r²SCAN-D4//ωB97X-D3(BJ) predicts that the process ZrCl3(OCH2CF3)(g) + e⁻ → ZrCl2(OCH2CF3)⁺(g, rearranged) + Cl(g) + 2e⁻ (remark: not checked against measurements) has a reaction threshold energy from thermochemistry at 0 K of 11.75 eV.
ωB97M-V//ωB97X-D3(BJ) gives gaseous Ru(PhEt)(dmbd) (name: (2,3-dimethylbutadiene)(ethylbenzene)ruthenium) (remark: not checked against measurements) a vertical ionisation energy (VIE) of 6.60 eV and an IE_ad of 6.00 eV.
harmonic transition-state theory on optB88-vdW//rev-vdW-DF2 predicts that the surface reaction AlH2(acac)(ads) → AlH2(ads) + acac(ads) on Al/Ni-terminated NiAl(110) (acac: acetylacetonate) (remark: the same calculation in rev-vdW-DF2 missed its lab check on barriers) has a log10 k_fwd (s⁻¹) at 200 °C of 0.0, a log10 k_fwd (s⁻¹) at 300 °C of 2.3, a log10 k_fwd (s⁻¹) at 400 °C of 3.9, a 300 °C reverse rate constant per site at unit coverages, log10(k/s⁻¹) of 9.9 and a log10 of the reaction probability per incident gas molecule at 300 °C of -0.3.
HSE06 on r²SCAN+rVV10 geometries predicts that a free-standing (100) slab of monoclinic (P21/c) ZrO2 with 6 cation layers (surface excess of 1 O per 28 Å² on each side, as peroxo species) (remark: not checked against measurements; the k-mesh can miss a band edge) has a VBM depth below the mean vacuum level of the two faces of 8.11 eV, an E_vac − E_CBM averaged over both faces of 3.35 eV and a calculated bandgap (counting any surface states) of 4.8 eV.
ωB97M-V without VV10//ωB97X-D3(BJ) predicts that gaseous ScCp (name: (cyclopentadienyl)scandium) (remark: not checked against measurements) has a static isotropic electronic polarizability α_iso of 24.1 Å³.
PBEsol predicts that Hf diffusing interstitially in C (space group Fd-3m, no. 227) (path: the lowest for long-range travel, charge 0) has a diffusion barrier of 3.35 eV.
r²SCAN+rVV10 predicts that SiCl4 adsorbed on α-quartz SiO2(0001) with 9.7 F per nm² (coverage 0.70 per nm², intact) (remark: not checked against measurements) has an adsorption energy, defined as E(adsorbate/surface) − E(surface) − E(free adsorbate) of -0.30 eV.
r²SCAN+rVV10 predicts that the clean Ru(10-10) surface after uptake of 13.1 O atoms/nm² (lateral cell area of 0.92 nm²) (remark: r2SCAN+rVV10's magnetism here may be an artefact) has a mean net atomic charge (Bader) of added O with 3 Ru neighbors of -0.82 e and a ⟨d(O–Ru)⟩ for added O bonded to 3 Ru of 2.004 Å.
r2SCAN gives Zr replacing Ge (Zr_Ge) in argutite (GeO2) (charge 0, atom: O with 2 Ge at 1.86 to 1.87 Å and 1 Zr at 2.04 Å, 2.0 Å from the defect) a ground-state partial charge on oxygen from Bader analysis of -1.31 e and a defect-induced change in the Bader charge on oxygen of -0.02 e.
r2SCAN predicts that AlAgLi2 (space group F-43m, no. 216) (at the r2SCAN equilibrium geometry) has a Sharvin conductance per unit area through the (001) plane of 0.850 ×10¹⁵ S/m², a Sharvin conductance per unit area through the (110) plane of 0.828 ×10¹⁵ S/m² and a Sharvin conductance per unit area through the (111) plane of 0.856 ×10¹⁵ S/m².
PBEsol on r²SCAN geometries predicts that the model's 3 Hf atoms bonded to six O and one Pt in the amorphous HfO2 in a stack of amorphous HfO2 between Pt(111) electrodes (remark: atoms' shifts narrowly missed their lab check; one small model of the interface; the stack has a lower, rebuilt form; the shift's zero is unsure by a few tenths of an eV; the frozen core made Hf's shifts 21% too large in test molecules) has an average initial-state Hf 4f chemical shift referenced to the mean peak position in amorphous HfO2 between 3 and 5.5 Å from the metal of 0.17 eV, a minimum initial-state ΔEB(Hf 4f) relative to the mean EB at 3–5.5 Å from the metal in amorphous HfO2 of -0.08 eV and a maximum initial-state Hf 4f core-level shift relative to the mean line in amorphous HfO2 3 to 5.5 Å from the metal of 0.35 eV.
r²SCAN+rVV10 predicts that a gain peak (mostly the Si-H stretch of SiH bonded to two Cl and Si) in the infrared difference spectrum (after less before, reacting groups only, field normal to the surface, 20 cm-1 line width) of the step SiH2Cl2(g) → SiHCl2* + H* (at two neighbouring top atoms (bare Si and bare Si)) on otherwise H-passivated (111) surface of Si (lateral cell size 1.2 nm²) (remark: not checked against measurements; this method's intensities are noisy on Si and Ge, and weak ones by twofold or more; the product may have lower forms) has a per-cell gain in infrared absorption intensity, given as that of one equally tall line of 3.2 km/mol.
r²SCAN+rVV10 gives Gd-substituted wurtzite Al0.83Sc0.17N (2.08% cation-site substitution) (zero stress, single Al39Sc8GdN48 SQS, homogeneous polarization switching via the nonpolar h-BN-like phase) a Psp (half the switching charge along c) of 122.8 μC cm⁻², a mean anion–cation relative displacement of 1.142 Å and an effective anion charge averaged over the switching path of -2.98 e.
ωB97M-V//ωB97X-D3(BJ) gives the gas-phase dissociative electron attachment e⁻ + InMe(OSiMe3) → In(OSiMe3) + CH3⁻ (remark: not checked against measurements) a reaction threshold energy from thermochemistry at 0 K of 0.52 eV.
B3LYP-D4/C-PCM predicts that the second transition state in the aqueous cleavage of the Si-N bond of Si(NH2)2(OH)-NHSiH3 (a cluster model of silicon nitride) by water (helped by NH4⁺) (3 further explicit waters, etchant at 1 mol/L, associative path; at this point: H transfer) has a length of the Si–N bond to the leaving group of 1.887 Å and an imaginary frequency (absolute value) of 1092 cm-1.
r²SCAN+rVV10 predicts that HfO2 in the polar orthorhombic Pca2_1 phase ((101) growth plane, -2% biaxial strain) has a mean Hf charge state from Bader partitioning, positive for electron loss of 2.73 e and a mean O charge state from Bader partitioning, positive for electron loss of -1.36 e.